We ran r²SCAN on CdZnGe2O6 [Pbca] and found that its net magnetic moment is 0.00 μB/atom.

When Al3BS6 [Cm] is calculated with r²SCAN, the density is 2.06 g/cm³ and the cohesive energy is 4.41 eV/atom.

We ran r²SCAN on Cs2PbHgI6 [I4/m] and found that its electronic permittivity is 5.78.

We ran r2SCAN+rVV10 with independent particles and r2SCAN+rVV10's gap, at long wavelengths on demicheleite-(Br) (BiSBr) and found that its long-wave birefringence by independent particles is 0.273 and its long-wave refractive index by independent particles is 2.91.

When Nd2TiO2Se3 [Cmcm] is calculated with r²SCAN (remark: 4f moments left out), the net magnetic moment is 0.00 μB/atom.

We ran r²SCAN on Sr2Mg3Cd [R-3m] and found that its computed band gap is 0.00 eV.

When LiBaP [P-6m2] is calculated with r2SCAN+rVV10, the lowest optical vibration at Γ is 119 cm⁻¹, the highest vibration at Γ, with the longitudinal shift is 420 cm⁻¹ and the mean frequency of the polar vibrations is 130 cm⁻¹.

When K2MgV4O12 [P213] is calculated with r²SCAN, the formation energy is -2.59 eV/atom.

When Nb2GaSb3 [P-4m2] is calculated with r²SCAN, the net magnetic moment is 0.00 μB/atom.

We ran HSE on Ba2BeF6 [Fm-3m] and found that its electronic permittivity is 2.39, its lowest optical vibration at Γ is 88 cm⁻¹ and its highest vibration at Γ, with the longitudinal shift is 607 cm⁻¹.

We ran r²SCAN on BaGaSbO [R3m] and found that its computed band gap is 0.99 eV.

When RbSeH [P4/nmm] is calculated with r2SCAN+rVV10, the computed least direct gap is 2.83 eV.

We ran Boltzmann equation in PET-MAD (on a structure that the potential relaxed and DFT didn't) on CaCN2 [R-3m] (temperature: 300) and found that its mean lattice thermal conductivity at 300 K by the Boltzmann equation in a learned potential is 13.40 W/(m K), its lattice thermal conductivity in its best direction at 300 K by the Boltzmann equation in a learned potential is 14.00 W/(m K), its lattice thermal conductivity in its worst direction at 300 K by the Boltzmann equation in a learned potential is 13.1 W/(m K), its ratio of the best direction's lattice thermal conductivity to the worst's at 300 K by the Boltzmann equation in a learned potential is 1.07, its mean lattice thermal conductivity with one isotope of each element at 300 K by the Boltzmann equation in a learned potential is 13.60 W/(m K) and its mean width of the phonons, as a share of their frequency, at 300 K by the Boltzmann equation in a learned potential is 1.8 %.

We ran r²SCAN on Li2MgCd [Fm-3m] and found that its net magnetic moment is 0.00 μB/atom.

We ran r²SCAN on BaMn2As2 [I4/mmm] and found that its volume is 23.4 Å³/atom.

We ran vdW-DF-cx on NbReO6 [R3] and found that its density is 5.86 g/cm³.